Calculated properties

Within r2SCAN meta-GGA, ordered Cs0.5Rb0.5BrF (Cmcm) (remark: doubtful) is found to have a hole mass (harmonic mean over directions) of 2.554 m_e.

Within HSE12s, ordered W0.5Mo0.5S1.5Se0.5 (P-3m1) is found to have a theoretical widest gap near the Fermi level of 0.978 eV and a theoretical gap between filled and empty levels of 0.978 eV.